Calculated properties

[LDA] CoNiB2 (space group Amm2) (remark: doubtful: it includes the strain energy of another functional's geometry): energy of mixing from CoB and NiB in the Cmcm structure = 3.518 meV/atom